Simulation summary

formula  space group  case  functional  result
HfTe2  P-3m1  -  rev-vdW-DF2  softest optical mode frequency at q = 0 (negative if unstable) 82.91 1/cm
ordered Ta0.5Nb0.5WO4  Pm  uniaxial strain ∥ [001]: +3%  revPBE  density of states within about 0.4 eV of the Fermi energy 0.386 states/eV per atom